Simulation summary

bare Mo(110) versus amorphous SiO2 with 4.1 OH per nm², initial uptake of MoCl5 after the inhibitor tris(dimethylamino)(methyl)silane (100 Pa; a layer with a one-molecule gap in each cell wherever it stays), precursor at 10 Pa | transition-state theory on r2SCAN+rVV10 (no better than guessing on published processes) (remark: this method missed its lab check on sticking probabilities; first steps on ideal surfaces, not a film's selectivity; one patch of a glass that a learned potential made; the slab has a lower form; this approach missed its lab check on selectivity; uptake on Mo(110) may be too high; uptake on SiO2 is rough) | base-10 logarithm of the uptake rate on Mo(110) relative to SiO2 at 250 °C 0.8 | base-10 logarithm of the uptake rate on Mo(110) relative to SiO2 at 400 °C 1.7